Calculations on the (100) surface of Ti3MoN2 (space group Imm2) (8.2 Å film) with PET-OMat-S (machine-learned potential) yield a surface energy σ of 1.80 J/m².